* EuHCl in P4/nmm: DFT-r2SCAN bulk modulus 45 GPa
* CsKCa₂Bi₂ in P4mm: DFT-PBEsol bulk modulus 17 GPa